Q: What does ωB97X-D3(BJ) give for gaseous RuH(CH2CHCHCH2)(CH3O)(CO)2 (remark: a species has a lower, rearranged form)?
A: The dipole moment μ is 3.58 D.